{"formula": "the gas-phase ion-pair formation e⁻ + Mo(EtCp)2H2 → Mo(EtCp)H2⁺ (rearranged) + EtCp⁻ + e⁻", "xc": "r2SCAN-D4//ωB97X-D3(BJ)", "remark": "not checked against measurements", "0 K thermochemical threshold energy [eV]": 9.61}
{"formula": "an interstitial O2 molecule in amorphous In-Ga oxide (In:Ga = 1:1)", "case": "charge -2, as a peroxide ion, with O bonded to Ga at 2.00 Å, In at 2.32 Å, and O bonded to Ga at 2.10 Å, In at 2.31 Å, In at 2.53 Å", "xc": "r2SCAN", "remark": "a learned potential made the glass", "d(O–O) [angstrom]": 1.473, "highest harmonic vibrational frequency of the defect atoms (host fixed) [cm⁻¹]": 876, "mean Bader charge on those oxygen atoms [e]": -0.71}